DFT results

Within ωB97M-V/SMD//B3LYP-D4, the earliest intermediate in F⁻ cleavage of Ti–O in the TiO2 model cluster Ti(OH)F2–OTi(OH)3 (aqueous) (3 further explicit waters, etchant at 1 mol/L, a path on which the metal first binds the new group; at this point: with the bond whole and a new group other than water on the metal) is found to have a Ti-O Wiberg bond order (bond to the leaving group) of 1.26, an intrinsic atomic orbital charge on the central Ti of 1.56 e and an intrinsic atomic orbital charge on the leaving O of -0.73 e.
Within DD-PBE0 on HSE06 geometries, Cr substituting for Al (Cr_Al) in corundum (aluminum oxide) (charge +2, spin 1/2, about C1 symmetry, nucleus: O with 1 Cr at 1.82 Å and 3 Al at 1.92 to 2.07 Å, 1.82 Å from the atom with the most spin) is found to have an isotropic ¹⁷O hyperfine coupling a of -0.63 MHz, an axial ¹⁷O hyperfine coupling b (A∥ = a + 2b) of -11.2 MHz and a net spin on the atom (in its Voronoi cell) of 0.023 electrons.
the loss of one H atom from adsorbed CH2CCH to the Ir(100) surface, leaving CHCCH* and H* was studied in optB88-vdW//rev-vdW-DF2 (remark: the same calculation in rev-vdW-DF2 missed its lab check), where its activation barrier from the adsorbed reactant equals 1.32 eV.
Within r²SCAN+rVV10, a short-circuited TiN(111)/Hf0.5Zr0.5O2(001)/TiN(111) capacitor with a polar Pca2_1 film and N-terminated electrodes (8 cation layers thick, ordered alloy, rock-salt TiN strained to match the film, abrupt interfaces, single domain, polarization referenced to cubic fluorite, 1/2 extra O per outermost cation at the top interface, polarization pointing away from that interface) (remark: not checked against measurements; an electrode reconstructed; an electrode reconstructed in the reference capacitor) is found to have a shift of the top interface's electron barrier from the stoichiometric interface's of 0.46 eV.